formula; symmetry; method; volume [Å³ per atom]
Ca4In2Ga; R-3m; r²SCAN; 30.9
Ba₂H₂Po; I4/mmm, no. 139; r2SCAN+rVV10; 27.4
TlRb₂CsBr₄; P2/m, no. 10; r2SCAN+rVV10; 40.7
IrK₂Br₂Cl₄; I4/mmm, no. 139; r2SCAN+rVV10; 26.2